DFT results

crystal & method & remark & activation barrier with respect to the separately adsorbed reactants [eV] \\
\hline
CCHCHCHCCC + O → CCCHCHCCC + OH reaction with all species adsorbed on Mo(110) & r2SCAN+rVV10//rev-vdW-DF2 & the same calculation in rev-vdW-DF2 missed its lab check; the barrier may be far too high, as the path may not begin at the reactant's lowest pose & 1.94 \\
CH$_3$C(O)O + O → CH$_2$C(O)O + OH reaction with all species adsorbed on Ru(0001) & rev-vdW-DF2 & this method missed its lab check; the barrier may be too low, as DFT didn't follow the whole path & 1.89 \\